Calculated properties

crystal, symmetry, system, method, remark, result
monoclinic HfO2, P21/c, "Ba on Hf's site next to S on O's site, charge +1, spin 1/2, on the O site with 3 Hf at a mean 2.08 Å, about C1 symmetry", HSE06, this charge is never the stable one, spin population summed over all Ba atoms 0.02 electrons; spin population summed over all Hf atoms 0.01 electrons; spin population summed over all O atoms 0.47 electrons; spin population summed over all S atoms 0.50 electrons
amorphous SiO2 with 4.1 F per nm², -, "Hf atom (bonded to 4 N, and to O of the surface) of intact adsorbed Hf(NEtMe)4, coverage 0.69 per nm²", r²SCAN+rVV10, "one small patch, and a learned potential made the glass; the surface is metastable, as it has a lower form", shortest Hf–N bond length 2.01 Å; Hf-N bond length (max) 2.33 Å; bond length between adsorbate Hf and surface O 2.26 Å; height h above the top non-H atom of the adsorbate-free slab 1.7 Å